At the LC-ωPBE-D3(BJ)/SMD//B3LYP-D4 level, the aqueous Zr(OH)$_3$-OZr(OH)$_3$ + HF reaction (Zr–O cleavage, ZrO$_2$ cluster model) (3 additional explicit waters, etchant concentration 1 mol L⁻¹, via initial coordination of the entering ligand to the metal, not the lowest route located) (remark: this method missed its lab check; the metal has fewer neighbors than in many solids, so may react far more easily than its film; the metal may hold too few waters; ωB97M-V's barriers on metals are below measured ones; forms with a further bridge, which can be much lower, were left out) shows an effective activation Gibbs energy at 25 °C (maximum rise above the lowest preceding minimum, reactants included) of 54.1 kJ mol⁻¹.
At the DLPNO-CCSD(T)/CBS//B3LYP-D4 plus ωB97M-V/SMD solvation level, the aqueous Si(OSiH$_3$)(OH)F-OSiH$_3$ + HF reaction (Si–O cleavage, SiO$_2$ cluster model) (plus 3 explicit H2O, etchant conc. 1 M, proceeding associatively on a path other than the lowest found) (remark: this method missed its lab check) shows an effective activation Gibbs energy at 25 °C (maximum rise above the lowest preceding minimum, reactants included) of 57.7 kJ mol⁻¹.
According to LC-ωPBE-D3(BJ)/SMD//B3LYP-D4, Ge–Ge bond oxidation in GeH(GeH$_3$)$_2$-GeH$_3$ (a germanium cluster model) by H$_2$O$_2$ in aqueous solution (+3 explicit H2O, 1 M etchant, 1-step oxidation) (remark: this method missed its lab check; B3LYP-D4 and ωB97M-V disagree, so the saddle may be misplaced; ωB97M-V's barriers for Ge and SiGe are far above those from measured etch rates) has an effective activation Gibbs energy at 25 °C (maximum rise above the lowest preceding minimum, reactants included) of 208.7 kJ mol⁻¹ and a log10 of the reaction rate per bond in 1/s from the Eyring equation at 25 °C with 1 M etchant of -23.8.
According to PBE0-D3(BJ)/SMD//B3LYP-D4, the aqueous cleavage of the Si-N bond of Si(NHSiH3)2(OH)-NHSiH3 (a cluster model of silicon nitride) by HF2⁻ (3 further explicit waters, etchant at 1 mol/L, an alternative to the lowest path found, associative path) (remark: this method missed its lab check; ωB97M-V's Si-N barriers are far below those from measured etch rates) has an effective activation Gibbs energy at 25 °C (maximum rise above the lowest preceding minimum, reactants included) of 69.6 kJ mol⁻¹.
At the ωB97M-V/SMD//B3LYP-D4 level, the aqueous cleavage of the Si-B bond of SiH2(OH)-BH3⁻ (a cluster model of boron-doped silicon) by water (3 further explicit waters, in pure water, an alternative to the lowest path found, direct path with no adduct) (remark: this method missed its lab check) shows an effective activation Gibbs energy at 25 °C (maximum rise above the lowest preceding minimum, reactants included) of 146.9 kJ mol⁻¹.
According to DLPNO-CCSD(T)/CBS//B3LYP-D4 plus ωB97M-V/SMD solvation, the aqueous cleavage of the Si-C bond of Si(OH)3-CH2SiH3 (a cluster model of SiC or SiCO) by HF (1 further explicit water, etchant at 1 mol/L, an alternative to the lowest path found, direct path with no adduct) (remark: this method missed its lab check) has an effective activation Gibbs energy at 25 °C (maximum rise above the lowest preceding minimum, reactants included) of 189.0 kJ mol⁻¹.
At the LC-ωPBE-D3(BJ)/SMD//B3LYP-D4 level, the aqueous oxidation of the Si-Si bond of Si(OSiH3)(SiH3)(OH)-SiH3 (a cluster model of silicon with oxygen) by peracetic acid (3 further explicit waters, etchant at 1 mol/L, an alternative to the lowest path found, one-step oxidation) (remark: this method missed its lab check) shows an effective activation Gibbs energy at 25 °C (maximum rise above the lowest preceding minimum, reactants included) of 102.0 kJ mol⁻¹.
According to LC-ωPBE-D3(BJ)/SMD//B3LYP-D4, the HOCl-induced oxidation in water of the Ge–Si linkage in a Ge(SiH$_3$)(OH)$_2$–SiH$_3$ cluster representing SiGe (pathway other than the lowest located, oxidation via two or more elementary steps, 3 additional waters treated explicitly, 1 molar etchant) (remark: this method missed its lab check; ωB97M-V's barriers for Ge and SiGe are far above those from measured etch rates) has an effective activation Gibbs energy at 25 °C (maximum rise above the lowest preceding minimum, reactants included) of 82.7 kJ mol⁻¹.
According to r2SCAN-D4/SMD//B3LYP-D4, the Ge(OH)$_3$-OSiH$_3$ + H$_2$PO$_4$⁻ reaction (aqueous, Ge-O cleavage, SiGe oxide cluster model) (3 added explicit waters, c(etchant) = 1 mol/L, along the associative path) (remark: this method missed its lab check) has an effective activation Gibbs energy at 25 °C (maximum rise above the lowest preceding minimum, reactants included) of 22.7 kJ mol⁻¹ and a log10 of the reaction rate per bond in 1/s from the Eyring equation at 25 °C with 1 M etchant of 8.8.
According to r2SCAN-D4/SMD//B3LYP-D4, the aqueous cleavage of the Si-H bond of Si-H on the dimer of a nine-atom cage cut from Si(100) and capped with H (a cluster model of silicon) by water (extra explicit H2O: 3, medium: pure water, mechanism: associative) (remark: this method missed its lab check) has an effective activation Gibbs energy at 25 °C (maximum rise above the lowest preceding minimum, reactants included) of 114.9 kJ mol⁻¹ and a log10 of the per-bond transition state theory rate in s⁻¹ at 25 °C in pure H2O of -7.3.
According to r2SCAN-D4/SMD//B3LYP-D4, the aqueous cleavage of the Si-O bond of Si(OSi(OH)3)(OH)2-OSi(OH)3 (a cluster model of SiO2) by H3PO4 (plus 3 explicit H2O, etchant conc. 1 M, proceeding associatively on a path other than the lowest found) (remark: this method missed its lab check) has an effective activation Gibbs energy at 25 °C (maximum rise above the lowest preceding minimum, reactants included) of 57.7 kJ mol⁻¹.
At the ωB97M-V/C-PCM//B3LYP-D4 level, the aqueous cleavage of the Si-N bond of Si(OH)3-NH2 (a cluster model of silicon nitride) by water (helped by acetic acid) (3 added explicit waters, c(etchant) = 1 mol/L, along the associative path) (remark: this method missed its lab check; ωB97M-V's Si-N barriers are far below those from measured etch rates) shows an effective activation Gibbs energy at 25 °C (maximum rise above the lowest preceding minimum, reactants included) of 24.8 kJ mol⁻¹ and a log10 of the reaction rate per bond in 1/s from the Eyring equation at 25 °C with 1 M etchant of 8.4.
According to r2SCAN-D4/SMD//B3LYP-D4, the aqueous cleavage of the Ti-N bond of Ti(OOH)(OH)2-NHTi(OH)3 (a cluster model of titanium nitride in peroxide) by HF with H3O⁺ (3 additional explicit water molecules, 1 M pre-associated etchant, alternative to the lowest pathway found, incoming group binds to the metal first) (remark: this method missed its lab check; rough, as a constrained structure stands in for a saddle; the metal has fewer neighbors than in many solids, so may react far more easily than its film; the metal may hold too few waters; ωB97M-V's barriers on metals are below measured ones; forms with a further bridge, which can be much lower, were left out) has an effective activation Gibbs energy at 25 °C (maximum rise above the lowest preceding minimum, reactants included) of 31.1 kJ mol⁻¹.
According to PBE0-D3(BJ)/SMD//B3LYP-D4, the aqueous oxidation of the Si-Si bond of Si(GeH3)2(OH)-SiH3 (a cluster model of SiGe) by H2O2 (3 further explicit waters, etchant at 1 mol/L, an alternative to the lowest path found, multistep oxidation) (remark: this method missed its lab check) has an effective activation Gibbs energy at 25 °C (maximum rise above the lowest preceding minimum, reactants included) of 103.9 kJ mol⁻¹.
At the PBE0-D3(BJ)/SMD//B3LYP-D4 level, the aqueous cleavage of the Si-N bond of Si(OH)3-NHBH2 (a cluster model of SiBN) by F⁻ (3 further explicit waters, etchant at 1 mol/L, associative path) (remark: this method missed its lab check; ωB97M-V's Si-N barriers are far below those from measured etch rates) shows an effective activation Gibbs energy at 25 °C (maximum rise above the lowest preceding minimum, reactants included) of 92.5 kJ mol⁻¹ and a log10 of the reaction rate per bond in 1/s from the Eyring equation at 25 °C with 1 M etchant of -3.4.
At the ωB97M-V/C-PCM//B3LYP-D4 level, the wet-etch step in which aqueous F⁻ breaks the Si-H bond on silicon (modeled as the cluster Si(SiH$_3$)$_2$(OH)-H) (3 added explicit waters, c(etchant) = 1 mol/L, along the associative path) (remark: this method missed its lab check) shows an effective activation Gibbs energy at 25 °C (maximum rise above the lowest preceding minimum, reactants included) of 74.8 kJ mol⁻¹ and a log10 of the reaction rate per bond in 1/s from the Eyring equation at 25 °C with 1 M etchant of -0.3.
According to ωB97M-V/C-PCM//B3LYP-D4, aqueous-phase HF$_2$⁻ attack cleaving the Ta–N linkage of the TaO(OH)$_2$-NHTaO(OH)$_2$ cluster representing an oxidized tantalum nitride surface (with 3 extra explicit water molecules and 1 M etchant, route where the new group first attaches to the metal) (remark: this method missed its lab check; the metal has fewer neighbors than in many solids, so may react far more easily than its film; the metal may hold too few waters; ωB97M-V's barriers on metals are below measured ones; forms with a further bridge, which can be much lower, were left out) has an effective activation Gibbs energy at 25 °C (maximum rise above the lowest preceding minimum, reactants included) of 57.8 kJ mol⁻¹ and a log10 of the reaction rate per bond in 1/s from the Eyring equation at 25 °C with 1 M etchant of 2.7.
At the r2SCAN-D4/SMD//B3LYP-D4 level, F⁻-induced Si–O scission of SiF$_3$-OSi(NH$_2$)$_3$ (SiON cluster model) in water (plus 3 explicit H2O, etchant conc. 1 M, proceeding associatively on a path other than the lowest found) (remark: this method missed its lab check; rough, as a constrained structure stands in for a saddle) shows an effective activation Gibbs energy at 25 °C (maximum rise above the lowest preceding minimum, reactants included) of 47.2 kJ mol⁻¹.
At the ωB97M-V/C-PCM//B3LYP-D4 level, the aqueous cleavage of the Si-Si bond of SiF3-SiH3 (a cluster model of silicon) by F⁻ (3 further explicit waters, etchant at 1 mol/L, associative path) (remark: this method missed its lab check) shows an effective activation Gibbs energy at 25 °C (maximum rise above the lowest preceding minimum, reactants included) of 72.2 kJ mol⁻¹ and a log10 of the reaction rate per bond in 1/s from the Eyring equation at 25 °C with 1 M etchant of 0.1.
At the r2SCAN-D4/SMD//B3LYP-D4 level, the SiF$_3$-OAs(OH)$_2$ + HF reaction (aqueous, Si-O cleavage, As-doped oxide cluster model) (3 added explicit waters, c(etchant) = 1 mol/L, along the associative path) (remark: this method missed its lab check) shows an effective activation Gibbs energy at 25 °C (maximum rise above the lowest preceding minimum, reactants included) of 33.6 kJ mol⁻¹ and a log10 of the reaction rate per bond in 1/s from the Eyring equation at 25 °C with 1 M etchant of 6.9.
At the LC-ωPBE-D3(BJ)/SMD//B3LYP-D4 level, the cleavage of the Si–O bond in Si(OH)$_2$F-OH by aqueous HF (3 added explicit waters, c(etchant) = 1 mol/L, along the associative path) (remark: this method missed its lab check) shows an effective activation Gibbs energy at 25 °C (maximum rise above the lowest preceding minimum, reactants included) of 40.8 kJ mol⁻¹ and a log10 of the reaction rate per bond in 1/s from the Eyring equation at 25 °C with 1 M etchant of 5.6.
At the PBE0-D3(BJ)/SMD//B3LYP-D4 level, the aqueous cleavage of the Ge-O bond of Ge(OH)3-OH by HCl (3 further explicit waters, etchant at 1 mol/L, its parts already together, associative path) (remark: this method missed its lab check) shows an effective activation Gibbs energy at 25 °C (maximum rise above the lowest preceding minimum, reactants included) of 25.1 kJ mol⁻¹ and a log10 of the Eyring rate constant per bond (s⁻¹) at 25 °C and 1 M preassociated etchant of 8.4.
At the r2SCAN-D4/SMD//B3LYP-D4 level, the aqueous cleavage of the Si-N bond of Si(NH2)3-NHSi(NH2)3 (a cluster model of silicon nitride) by water (3 further explicit waters, in pure water, associative path) (remark: this method missed its lab check; ωB97M-V's Si-N barriers are far below those from measured etch rates) shows an effective activation Gibbs energy at 25 °C (maximum rise above the lowest preceding minimum, reactants included) of 64.8 kJ mol⁻¹ and a log10 of the per-bond transition state theory rate in s⁻¹ at 25 °C in pure H2O of 1.4.
According to LC-ωPBE-D3(BJ)/SMD//B3LYP-D4, Si–Si bond cleavage by HF in water at the (100)-like Si(OH)F-Si edge site of the H-terminated Si10 cage cluster (3 added explicit waters, c(etchant) = 1 mol/L, along the associative path) (remark: this method missed its lab check) has an effective activation Gibbs energy at 25 °C (maximum rise above the lowest preceding minimum, reactants included) of 72.6 kJ mol⁻¹ and a log10 of the reaction rate per bond in 1/s from the Eyring equation at 25 °C with 1 M etchant of 0.1.
At the ωB97M-V/SMD//B3LYP-D4 level, the aqueous oxidation of the Si-H bond of Si(OSiH3)3-H (a cluster model of silicon's native oxide) by HO2⁻ (3 further explicit waters, etchant at 1 mol/L, multistep oxidation) (remark: this method missed its lab check; probably too high, as this functional overestimates saddles with a long O-O bond) shows an effective activation Gibbs energy at 25 °C (maximum rise above the lowest preceding minimum, reactants included) of 66.2 kJ mol⁻¹, a log10 of the reaction rate per bond in 1/s from the Eyring equation at 25 °C with 1 M etchant of 1.2 and a base-10 logarithm of the second-order rate constant per bond in L/(mol·s) from the Eyring equation at 25 °C and infinite dilution of 1.4.
At the PBE0-D3(BJ)/SMD//B3LYP-D4 level, the HF$_2$⁻-induced splitting of the Si–N bond of the water-solvated silicon nitride cluster Si(NH$_2$)$_2$(OH)-NH$_2$ (3 added explicit waters, c(etchant) = 1 mol/L, along the associative path) (remark: this method missed its lab check; ωB97M-V's Si-N barriers are far below those from measured etch rates) shows an effective activation Gibbs energy at 25 °C (maximum rise above the lowest preceding minimum, reactants included) of 38.3 kJ mol⁻¹ and a log10 of the reaction rate per bond in 1/s from the Eyring equation at 25 °C with 1 M etchant of 6.1.
According to ωB97M-V/C-PCM//B3LYP-D4, the aqueous cleavage of the Si-O bond of Si(CH3)3-OSi(OH)3 (a cluster model of a silylated oxide or low-k film) by acid hydrolysis with H3O⁺ (direct mechanism with no adduct intermediate, 3 additional explicit waters, etchant concentration 1 mol/L) (remark: this method missed its lab check; probably too high, as the hydronium must stay beside the bond) has an effective activation Gibbs energy at 25 °C (maximum rise above the lowest preceding minimum, reactants included) of 93.0 kJ mol⁻¹ and a log10 of the reaction rate per bond in 1/s from the Eyring equation at 25 °C with 1 M etchant of -3.5.
According to ωB97M-V/SMD//B3LYP-D4, the H$_2$F$_3$⁻-induced splitting of the Si–N bond of the water-solvated silicon nitride cluster Si(NHSiH$_3$)$_2$(OH)-NHSiH$_3$ (plus 3 explicit H2O, etchant conc. 1 M, proceeding associatively on a path other than the lowest found) (remark: this method missed its lab check; ωB97M-V's Si-N barriers are far below those from measured etch rates) has an effective activation Gibbs energy at 25 °C (maximum rise above the lowest preceding minimum, reactants included) of 39.7 kJ mol⁻¹.
At the ωB97M-V/C-PCM//B3LYP-D4 level, the aqueous GeH$_2$(OH)-SiH$_3$ + HF reaction (Ge–Si cleavage, SiGe cluster model) (direct mechanism with no adduct intermediate, 3 additional explicit waters, etchant concentration 1 mol/L) (remark: this method missed its lab check; ωB97M-V's barriers for Ge and SiGe are far above those from measured etch rates) shows an effective activation Gibbs energy at 25 °C (maximum rise above the lowest preceding minimum, reactants included) of 159.6 kJ mol⁻¹ and a log10 of the reaction rate per bond in 1/s from the Eyring equation at 25 °C with 1 M etchant of -15.2.
At the LC-ωPBE-D3(BJ)/SMD//B3LYP-D4 level, the aqueous cleavage of the Ga-N bond of Ga(OH)2(H2O)-NHGa(OH)2(H2O) (a cluster model of GaN) by OH⁻ (3 further explicit waters, etchant at 1 mol/L, hydrolysis) (remark: this method missed its lab check; the metal has fewer neighbors than in many solids, so may react far more easily than its film; the metal may hold too few waters; ωB97M-V's barriers on metals are below measured ones; forms with a further bridge, which can be much lower, were left out) shows an effective activation Gibbs energy at 25 °C (maximum rise above the lowest preceding minimum, reactants included) of 67.2 kJ mol⁻¹ and a log10 of the reaction rate per bond in 1/s from the Eyring equation at 25 °C with 1 M etchant of 1.0.
At the r2SCAN-D4/SMD//B3LYP-D4 level, the aqueous cleavage of the Si-O bond of Si(OSi(OH)3)2F-OSi(OH)3 (a cluster model of SiO2) by H3PO4 (3 further explicit waters, etchant at 1 mol/L, associative path) (remark: this method missed its lab check) shows an effective activation Gibbs energy at 25 °C (maximum rise above the lowest preceding minimum, reactants included) of 70.1 kJ mol⁻¹ and a log10 of the reaction rate per bond in 1/s from the Eyring equation at 25 °C with 1 M etchant of 0.5.
At the LC-ωPBE-D3(BJ)/SMD//B3LYP-D4 level, H$_3$PO$_4$-assisted hydrolysis of the Si–O bond in the silicon oxynitride cluster model Si(NHSiH$_3$)(OSiH$_3$)(OH)-OSiH$_3$ in aqueous solution (3 added explicit waters, c(etchant) = 1 mol/L, along the associative path) (remark: this method missed its lab check) shows an effective activation Gibbs energy at 25 °C (maximum rise above the lowest preceding minimum, reactants included) of 79.5 kJ mol⁻¹ and a log10 of the reaction rate per bond in 1/s from the Eyring equation at 25 °C with 1 M etchant of -1.1.